First-principles data

Ti₅In [P6̄2m, #189], neutral Ti vacancy (V(Ti)) (next to 2 In and 10 Ti), periodic cell with 36 atoms
functional: GGA-PBEsol
electronic DOS in a window of about ±0.4 eV centered on the Fermi energy: 1.170 states/eV per atom

ordered In₀.₇₅Ga₀.₂₅Sb [C2, #5], substitutional Sn on the Sb site (Sn(Sb)) (site 1 of 2), substituted fraction x = 1/12
functional: GGA-PBEsol
electronic DOS in a window of about ±0.4 eV centered on the Fermi energy: 0.431 states/eV per atom

TiAuAl2 [P4/mmm], Zr substituting for Ti, 25% Zr
functional: MS2
electronic DOS in a window of about ±0.4 eV centered on the Fermi energy: 0.445 states/eV per atom

IrZnIn₂ [P6₃/mmc, #194], neutral Ne in an interstitial position (Neᵢ), periodic cell with 32 atoms
functional: r2SCAN+SOC
electronic DOS in a window of about ±0.4 eV centered on the Fermi energy: 0.218 states/eV per atom

ZrRuAu₂ [P4/mmm, #123]
functional: AM05
remark: doubtful
electronic DOS in a window of about ±0.4 eV centered on the Fermi energy: 0.238 states/eV per atom

Ti4BN2 [Cmcm], neutral B vacancy, 42-atom cell
functional: HSE
electronic DOS in a window of about ±0.4 eV centered on the Fermi energy: 0.323 states/eV per atom

MoVS3Se [P3m1]
functional: r2SCAN+rVV10
electronic DOS in a window of about ±0.4 eV centered on the Fermi energy: 0.155 states/eV per atom
electron spin polarization in an energy window around E_F: -46.53 %
maximum local spin moment: 0.956 Bohr magnetons

BaCu2P2 [Cmme]
functional: GGA-PBEsol
remark: doubtful: it relaxed to a cell whose proportions differ from the given one's by over 8%
electronic DOS in a window of about ±0.4 eV centered on the Fermi energy: 0.345 states/eV per atom